Within r2SCAN meta-GGA, Sr2Zn4Ge3Bi [P-4m2] is found to have an unscreened Drude ħω_p of 5.00 eV, a minimum Drude plasma frequency over polarization directions of 1.08 eV, a lowest plasmon frequency of 12.86 eV, a fraction of incident sunlight absorbed by an opaque specimen of 43 %, a visible light transmittance of a 10 nm film of 19 % and a spectral width of the indefinite-permittivity range of 0.79 eV.